First-principles data

At the HSE06 level, an As–B defect pair (AsGe–BGe) in diamond-cubic Ge (in its lowest form at each charge) shows a V<sub>rel</sub> (q = 0) of -22.3 Å³, a biaxial strain coefficient of the formation energy, (001) plane, tensile strain positive, charge state q = 0 of 131 meV/%, a lowest slope of formation energy vs. tensile strain among defect orientations, uniaxial stress along [110], charge 0 of 64 meV/% and a rate of change of the formation energy with uniaxial-stress tensile strain along [110], q = 0, highest value over orientations of 65 meV/%. According to HSE06, a F–vacancy defect pair (FO–VSn) in rutile SnO<sub>2</sub> (in its lowest form at each charge) (remark: not checked against measurements) has a V<sub>rel</sub> (q = -2, E<sub>F</sub> = VBM) of 8.1 Å³ and a relaxation volume for q = -2, E<sub>F</sub> at the CBM of -9.5 Å³. At the r²SCAN level, a Na interstitial (Na<sub>i</sub>) in cubic BAs (in the lowest form on its migration path) (remark: not checked against measurements) shows a V<sub>rel</sub> (q = +1, E<sub>F</sub> = VBM) of 17.3 Å³ and a relaxation volume for q = +1, E<sub>F</sub> at the CBM of 16.2 Å³. According to RPBE, a substitutional Cr impurity (CrRh) in Rh [Fm-3m, No. 225] (remark: the same calculation in PBEsol missed its lab check) has a defect relaxation volume of -1.5 Å³, a formation energy sensitivity to equibiaxial tensile strain in the (111) plane, ∂E<sub>form</sub>/∂ε of 33 meV/% and a formation energy change per unit tensile strain under [100] uniaxial stress of 9 meV/%.